Within DFT-HSE06, neutral Li on the Ta site in rhombohedral lithium strontium tantalum oxide (LiSr3TaO6) [R-3c, rhombohedral] (cell size N_atoms = 44) is found to have a calculated max. energy gap near EF of 3.348 eV, a calculated gap between the highest occupied and lowest unoccupied levels of 2.042 eV, a net spin magnetic moment per cell of 4 Bohr magnetons and a max. atomic spin moment ms of 0.620 Bohr magnetons.